Simulation summary

GaAlIn2S2Te2 (#6) was studied in LDA (remark: doubtful: it includes the strain energy of another functional's geometry), where its mixing enthalpy with respect to Pm InGaSTe and Pm InAlSTe equals 14.90 meV atom⁻¹.